First-principles data

According to vdW-DF, WMoSe4 [P-6m2] (+0.8% biaxial strain in the (0001) plane) has a mean electron mass of 0.57 m_e.

At the PBEsol level, GeO8Si2Sn [P2/m] shows a mean electron mass of 0.28 m_e.

According to GLLB-SC, monoclinic HfO2 [P21/c] (at 6 GPa) has a mean electron mass of 1.31 m_e.

At the r2SCAN level, Ga5InN6 [Cm] shows a mean electron mass of 0.15 m_e.

At the PBEsol level, CdZrO3 (cadmium zirconate) [R3c] (-3% uniaxial strain along [1-100]) shows a mean electron mass of 0.41 m_e.

According to PBE, Al2In3N5 [R3m] (on the lattice of In3Ga2N5) has a mean electron mass of 0.06 m_e.

At the PBEsol level, ZrSi3O8 [P3m1] shows a mean electron mass of 0.70 m_e.

According to r²SCAN+rVV10, In3SSeTe [Cm] (+2% biaxial strain in the (100) plane) has a mean electron mass of 0.14 m_e.